Computed values

Within HSE06, Sr3ZnN (Pm-3m, #221) (remark: doubtful: it includes the strain energy of another functional's geometry) is found to have a formation energy per atom of -0.28 eV per atom.
Within r2SCAN, A7 P (R-3m, #166) is found to have a density of states within about 0.2 eV of the Fermi energy of 0.128 states/eV per atom.
Within DD-PBE0, Rb2SBr4 (I4/mmm, #139) is found to have a calculated band gap of 4.44 eV.
Within HSE06, CdAg6Al (P-6m2) is found to have a calculated band gap of 0.00 eV.
Within RS-DDH, Na2ScPS4 (P2/m, #10) is found to have a calculated direct band gap of 2.170 eV.
Within SevenNet-0 (machine-learned potential), Cd3ZnSeTe3 (R3m, #160) is found to have a wavenumber of the lowest-lying optical phonon at the Brillouin zone centre (negative if imaginary) of 24.25 cm-1.
Within HSE06, TiAuZnAl (Pmmm, #47) is found to have a formation energy per atom of -0.38 eV per atom.
Ba5SrZn2 (I4/mmm, #139) was studied in PET-MAD-S 1.6 (machine-learned potential), where its polycrystalline shear wave velocity equals 1.308 km s⁻¹ and its Debye temperature ΘD from the average sound velocity equals 120.1 K.
SrAlGaGe2O8 (P3, #143) was studied in LC-ωPBE (remark: doubtful: it includes the strain energy of another functional's geometry), where its enthalpy of mixing ΔH_mix from the P-3 end members SrAl2Ge2O8 and SrGa2Ge2O8 equals 1.273 meV atom⁻¹.
PdPtAgAl (I4/mmm, #139) was studied in r2SCAN, where its volumetric mass density equals 11.97 g/cm³, its ⟨dNN⟩ equals 2.644 angstrom, its length of lattice vector a equals 4.096 angstrom, its cell length c equals 14.43 angstrom and its mean Al-site bond distance (CN = 12) equals 2.682 angstrom.
TiTaAl (P63/mmc, #194) was studied in r2SCAN, where its density of states within about 0.2 eV of the Fermi energy equals 0.345 states/eV per atom, its direction-averaged Drude plasma frequency equals 2.653 eV, its intraband plasma frequency ωp (E ∥ ab) equals 2.402 eV, its bare c-axis plasma frequency ωp,c equals 3.095 eV, its direction-averaged ρλ equals 25.98 10⁻¹⁶ Ω m² and its ρλ figure of merit for basal-plane transport equals 31.61 10⁻¹⁶ Ω m².
Within HSE06+D3(BJ), ZrTiSnS6 (P3m1, #156) ([11-20] axis strained by +2%, remaining dimensions unchanged) is found to have a calculated band gap of 1.08 eV.
Within LDA, AsSeBr (P21/m, #11) is found to have an electron band mass of 0.21 mₑ.
Within r2SCAN+D3(BJ)+SOC, HfTa2S5Se (P3m1, #156) is found to have a density of states within about 0.2 eV of the Fermi energy of 0.457 states/eV per atom.
Nd2AuZnSi2 (P-6m2, #187) (under an applied pressure of 6 GPa) was studied in WC, where its net magnetic moment μ equals 1.22 μB per atom.
Within HSE06, Cu2In2S3O (Cm, #8) is found to have a maximum phonon frequency at Γ (simulation cell) of 513.2 cm-1 and an enthalpy of mixing ΔH_mix from the R-3m end members CuInO2 and CuInS2 of 88.20 meV atom⁻¹.